Crystal & Symmetry & Theory & Result \\
\hline
TaW$_6$Mo$_5$ & Immm & r²SCAN & worst-axis ρ$_{0λ}$ 11.5 ×10⁻¹⁶ Ω m² \\
NiCu & Pnma & r²SCAN & worst-axis ρ$_{0λ}$ 10.7 ×10⁻¹⁶ Ω m²; degree of transport spin polarisation 73 % \\
MnIr$_2$Al$_8$ & Immm & r²SCAN & worst-axis ρ$_{0λ}$ 109 ×10⁻¹⁶ Ω m² \\
Ti$_2$Ni$_{12}$P$_7$ & P-6 & r²SCAN & worst-axis ρ$_{0λ}$ 60.1 ×10⁻¹⁶ Ω m² \\